Benchmark for HgAl2Se4 (Fd-3m)

Density
- calculated, DFT-HSE06: 5.9 g/cm³
- calculated, DFT-PBE: 5.693 g/cm³
- calculated, DFT-r2SCAN: 5.87 g/cm³
- calculated, r2SCAN+rVV10: 5.94 g/cm³
- calculated, r2SCANh: 5.91 g/cm³
- measured: 6.06 g/cm³ (spinel, metastable high-pressure phase, X-ray density)

Lattice constant a
- calculated, DFT-PBE: 11 Å
- measured: 10.78 Å (spinel, metastable high-pressure phase)